Crystal & System & Theory & Remark & Result \\
\hline
alpha-cristobalite SiO$_2$ (101) surface, single silanol coverage 4.9 /nm² & reaction O-WCl3(OH)* + H2O → O-WCl2(OH)2* + HCl (co-reactant's ligand exchange; following O-H* + WCl5 → O-WCl4* + HCl and then O-WCl4* + H2O → O-WCl3(OH)* + HCl; the grafted W is bonded to one O and one OH of the surface), 1.63 nm² simulation cell & r2SCAN+rVV10 & - & zero-point correction to the activation barrier (from the adsorbed state) -0.10 eV; zero-point correction to the transition-state energy (relative to the separated reactants) 0.01 eV; zero-point correction to the adsorption energy before reaction 0.10 eV; zero-point correction to the reaction energy (from the separated reactants to the separated products) -0.06 eV \\
otherwise H-passivated C(110) diamond surface & reaction H(g) + F* → HF(g) (abstraction by a radical) at a surface C atom, with an H-terminated C neighbour, 1.07 nm² supercell & r2SCAN+rVV10 & - & zero-point correction to the activation barrier (from the adsorbed state) -0.01 eV; zero-point correction to the transition-state energy (relative to the separated reactants) 0.01 eV; zero-point correction to the adsorption energy before reaction 0.02 eV; zero-point correction to the reaction energy (from the separated reactants to the separated products) 0.15 eV \\
Br-terminated Si(100)-(2×1) (one Br per dimer atom) & etch step (*Si)2(*SiBr)SiBr + MeOH(g) → (*Si)2(*SiBr)Si(OCH3) + HBr(g) (MeOH replacing Br), lateral cell size: 1.18 nm² & r2SCAN+rVV10 & - & zero-point correction to the activation barrier (from the adsorbed state) 0.04 eV; zero-point correction to the transition-state energy (relative to the separated reactants) 0.05 eV; zero-point correction to the adsorption energy before reaction 0.01 eV; zero-point correction to the reaction energy (from the separated reactants to the separated products) -0.10 eV \\
otherwise H-covered Si(001)-2×1 & reaction CH3* + H* → CH4(g) (recombinative desorption) at facing atoms of two dimer rows (Si-CH3 and Ge-H), 2.36 nm² cell & r2SCAN+rVV10 & - & zero-point correction to the activation barrier -0.06 eV; zero-point correction to the reaction energy (to the separated products) 0.02 eV \\
hydroxylated rutile SnO$_2$(110) with 4.7 terminal OH and 4.7 bridging OH per nm² & reaction O-H* + SnBr4 → O-SnBr3* + HBr (first ligand exchange), 1.29 nm² simulation cell & r2SCAN+rVV10 & sensitive to the slab's thickness & zero-point correction to the activation barrier (from the adsorbed state) -0.13 eV; zero-point correction to the transition-state energy (relative to the separated reactants) -0.10 eV; zero-point correction to the adsorption energy before reaction 0.02 eV; zero-point correction to the reaction energy (from the separated reactants to the separated products) -0.14 eV \\
InN (10$\bar{1}$0) surface, otherwise clean & reaction Ga(CH3)3(g) + NH2* → NH(Ga(CH3)2)* + CH4(g) (exchange with a surface group; the two bonds swap partners) at a surface In atom, with an H-terminated N neighbour, 1.61 nm² supercell & r2SCAN+rVV10 & the surface rearranged as it relaxed & zero-point correction to the activation barrier (from the adsorbed state) -0.13 eV; zero-point correction to the transition-state energy (relative to the separated reactants) -0.09 eV; zero-point correction to the adsorption energy before reaction 0.04 eV; zero-point correction to the reaction energy (from the separated reactants to the separated products) -0.04 eV \\
β-Si$_3$N$_4$(0001) terminated with 6.0 NH$_2$ and 6.0 NH groups per nm² & reaction N-SiH2(NH2)* + NH3 → N-SiH(NH2)2* + H2 (co-reactant's ligand exchange; following N-H* + SiH2(NEt2)2 → N-SiH2(NEt2)* + HNEt2 and then N-SiH2(NEt2)* + NH3 → N-SiH2(NH2)* + HNEt2; the grafted Si is bonded to one NH of the surface), computational cell spanning 1.50 nm^2 & r2SCAN+rVV10 & - & zero-point correction to the activation barrier (from the adsorbed state) 0.03 eV; zero-point correction to the transition-state energy (relative to the separated reactants) 0.11 eV; zero-point correction to the adsorption energy before reaction 0.08 eV; zero-point correction to the reaction energy (from the separated reactants to the separated products) -0.16 eV \\
otherwise H-terminated AlN(0001) & reaction NH3(g) + C2H5* → NH2* + C2H6(g) (exchange with a surface group; the molecule's H atom bonds to the surface group's C atom, and the rest of the molecule stays on the surface) at a surface Al atom, 75% H coverage of the top-layer atoms, H bonded to a neighbouring Al, lateral cell area 1.00 nm² & r2SCAN+rVV10 & - & zero-point correction to the activation barrier (from the adsorbed state) -0.12 eV; zero-point correction to the transition-state energy (relative to the separated reactants) 0.01 eV; zero-point correction to the adsorption energy before reaction 0.13 eV; zero-point correction to the reaction energy (from the separated reactants to the separated products) 0.09 eV \\